VASP (PBEsol) predicts that 3C-SiC, doped with 10^18.05 cm⁻³ Ga, grown at 2100 °C with anion share 1 has a log₁₀ of the hole density in cm⁻³ of 17.87, a common logarithm of the compensating charge per cubic centimetre of 15.6 and a μ − μ_sat of -0.721 eV.
VASP (PBEsol with hybrid band edges) predicts that CuI, doped with 10^20.7 cm⁻³ Li and 10^19.5 cm⁻³ Ag, grown at 300 °C with anion share 0.2 has a log₁₀ of the hole density in cm⁻³ of 18.08, a common logarithm of the compensating charge per cubic centimetre of 18.27, a log₁₀ solid solubility (cm⁻³) of 21.36 and a μ − μ_sat of -0.0750 eV.